N-covered (11.5 per nm²) rearranged C54-TiSi<sub>2</sub>(001), starting from the bare surface, periodic surface cell, 1.57 nm² in area by rev-vdW-DF2//r2SCAN+rVV10 (remark: a rebuilt layer, which a real surface needn't reach) -> surface work function 4.71 eV, ΔWF vs. unmodified surface 0.12 eV
CHC adsorbed on Rh(100), slab area 1.16 × 10⁻¹⁴ cm² per cell by rev-vdW-DF2 (remark: a forced packing, past saturation) -> Φ(θ = 10.3 nm⁻²) 3.64 eV, average QTAIM (Bader) charge per adsorbate at 10.3 nm⁻² -0.37 e, Φ(θ = 11.2 nm⁻²) 3.73 eV, average QTAIM (Bader) charge per adsorbate at 11.2 nm⁻² -0.34 e
adlayer of IrCp on Ir(100), slab area 1.19 × 10⁻¹⁴ cm² per cell by rev-vdW-DF2 -> Φ(θ = 3.4 nm⁻²) 3.84 eV, average QTAIM (Bader) charge per adsorbate at 3.4 nm⁻² 0.06 e, Φ(θ = 4.2 nm⁻²) 3.93 eV, average QTAIM (Bader) charge per adsorbate at 4.2 nm⁻² 0.03 e
layer of adsorbed CH<sub>3</sub> on the Al/Cu-terminated (101) facet of θ-CuAl<sub>2</sub>, slab area 1.41 × 10⁻¹⁴ cm² per cell by rev-vdW-DF2 (remark: at best metastable in rev-vdW-DF2) -> Φ(θ = 8.5 nm⁻²) 4.10 eV, average QTAIM (Bader) charge per adsorbate at 8.5 nm⁻² -0.65 e, Φ(θ = 9.9 nm⁻²) 4.32 eV, average QTAIM (Bader) charge per adsorbate at 9.9 nm⁻² -0.61 e
adlayer of HfCp on Si-terminated HfSi(210) (axes b < c < a), slab area 2.14 × 10⁻¹⁴ cm² per cell by rev-vdW-DF2 (remark: lies above a mixture of thinner and denser layers in rev-vdW-DF2) -> Φ(θ = 1.4 nm⁻²) 3.56 eV, average QTAIM (Bader) charge per adsorbate at 1.4 nm⁻² 0.28 e, Φ(θ = 1.9 nm⁻²) 3.71 eV, average QTAIM (Bader) charge per adsorbate at 1.9 nm⁻² 0.35 e, Φ(θ = 2.3 nm⁻²) 3.24 eV, average QTAIM (Bader) charge per adsorbate at 2.3 nm⁻² 0.30 e
NiSi (nickel monosilicide) (Pnma, #62), freestanding [010]-oriented nanowire, 2.04 nm in diameter,, 92 atoms per unit cell, composition Ni<sub>46</sub>Si<sub>46</sub> by PBEsol on rescaled r2SCAN geometries (remark: this method missed its lab check on elements' work functions) -> WF 4.74 eV
Al<sub>3</sub>Os<sub>2</sub> (I4/mmm, #139), freestanding [100]-oriented nanowire, 1.34 nm in diameter,, 32 atoms per unit cell, composition Al<sub>19</sub>Os<sub>13</sub> by r2SCAN (remark: this method missed its lab check on elements' work functions; magnetic here, unlike the bulk, perhaps spuriously) -> WF 4.35 eV
IrSi (iridium monosilicide) (Pnma, #62), freestanding [100]-oriented nanowire, 0.81 nm in diameter,, 20 atoms per unit cell, composition Ir<sub>10</sub>Si<sub>10</sub> by r2SCAN (remark: this method missed its lab check on elements' work functions; partly reconstructed from the ideal cut; counted from a Fermi level inside its gap) -> WF 4.84 eV
Nb3Al (Pm-3n), free-standing 0.92 nm diameter [110] nanowire, 28 atoms per repeat, as Al7Nb21 by PBEsol on rescaled r2SCAN geometries (remark: this method missed its lab check on elements' work functions) -> WF 3.59 eV
Au (gold) (Fm-3m, #225), freestanding 5-nm-thick (111)-oriented thin film, number of atomic layers N = 21 by RPBE on rescaled r2SCAN geometries (remark: this method missed its lab check on elements' work functions) -> WF 4.97 eV
Mo (Im-3m), free-standing 1.18 nm thick (111) film, 13 atomic layers, with 5.8 Cl atoms/nm² adsorbed in an ordered layer on the top face by RPBE on rescaled r2SCAN geometries (remark: this method missed its lab check on elements' work functions) -> WF (avg. of top and bottom faces) 4.12 eV
Mo2N (I41/amd), free-standing 1.19 nm thick (001) film, 18 atomic layers by PBEsol on rescaled r2SCAN geometries (remark: this method missed its lab check on elements' work functions) -> WF 3.81 eV
adlayer of CuCp on Al/Cu-terminated η2-CuAl(001) (axes b < c < a), slab area 1.48 × 10⁻¹⁴ cm² per cell by rev-vdW-DF2 -> Φ(θ = 2.7 nm⁻²) 3.97 eV, average QTAIM (Bader) charge per adsorbate at 2.7 nm⁻² -0.82 e, Φ(θ = 3.4 nm⁻²) 4.04 eV, average QTAIM (Bader) charge per adsorbate at 3.4 nm⁻² -0.74 e, Φ(θ = 4.1 nm⁻²) 4.28 eV, average QTAIM (Bader) charge per adsorbate at 4.1 nm⁻² -0.70 e
PtAl (P213), free-standing 1.22 nm thick (100) film, 10 atomic layers, both faces Al/Pt-terminated and cut 0.92 Å above the next Al/Pt layer, with 4.2 H atoms/nm² adsorbed in an ordered layer on the top face by PBEsol on rescaled r2SCAN geometries (remark: this method missed its lab check on elements' work functions) -> WF (avg. of top and bottom faces) 4.71 eV
layer of adsorbed 2,4-pentanedionate on the Al-terminated (100) facet of NiAl, 1.49 nm² cell, acac: acetylacetonate by rev-vdW-DF2 (remark: a forced packing, past saturation) -> Φ(θ = 4.0 nm⁻²) 2.74 eV, average QTAIM (Bader) charge per adsorbate at 4.0 nm⁻² -1.96 e
AlOs (Pm-3m, #221), freestanding 2.97-nm-thick (110)-oriented thin film, number of atomic layers N = 14 by r2SCAN (remark: this method missed its lab check on elements' work functions) -> WF 4.88 eV
NbSi2 (P6222), free-standing 1.01 nm diameter [0001] nanowire, 36 atoms per repeat, as Nb12Si24 by r2SCAN (remark: this method missed its lab check on elements' work functions; partly reconstructed from the ideal cut; magnetic here, unlike the bulk, perhaps spuriously) -> WF 4.15 eV
Al3Ir (P63/mmc), free-standing 1.6 nm diameter [2-1-10] nanowire, 56 atoms per repeat, as Al42Ir14 by PBEsol on rescaled r2SCAN geometries (remark: this method missed its lab check on elements' work functions; partly reconstructed from the ideal cut) -> WF 4.12 eV
Al<sub>3</sub>Pd<sub>2</sub> (P-3m1, #164), freestanding 1.9-nm-thick (10-10)-oriented thin film, 16 atomic layers, symmetric Al termination by RPBE on rescaled r2SCAN geometries (remark: this method missed its lab check on elements' work functions) -> WF 3.93 eV
AuAl<sub>2</sub> (purple gold) (Fm-3m, #225), freestanding 1.06-nm-thick (110)-oriented thin film, number of atomic layers N = 5 by RPBE on rescaled r2SCAN geometries (remark: this method missed its lab check on elements' work functions) -> WF 4.45 eV
Cu3Al (Pmmn), free-standing 0.6 nm diameter [010] nanowire, with the a axis shorter than b, 12 atoms per repeat, as Al3Cu9 by r2SCAN (remark: this method missed its lab check on elements' work functions; partly reconstructed from the ideal cut) -> WF 4.29 eV
initially bare Ag(100), after adsorbing 12.0 F per nm², 1.33 nm² cell by r2SCAN+rVV10 (remark: a rebuilt layer, which a real surface needn't reach; this method missed its lab check on level shifts) -> surface work function 5.88 eV, ΔWF vs. unmodified surface 1.61 eV
an adlayer of acac on Al/Ru-terminated RuAl(110), 1.01 nm² cell, acac: acetylacetonate by rev-vdW-DF2 (remark: the surface itself rearranges) -> Φ(θ = 4.9 nm⁻²) 4.47 eV, average QTAIM (Bader) charge per adsorbate at 4.9 nm⁻² -1.04 e
AlMo<sub>3</sub> (Pm-3n, #223), freestanding [110]-oriented nanowire, 0.64 nm in diameter,, 15 atoms per unit cell, composition Al<sub>4</sub>Mo<sub>11</sub> by PBEsol on rescaled r2SCAN geometries (remark: this method missed its lab check on elements' work functions) -> WF 3.75 eV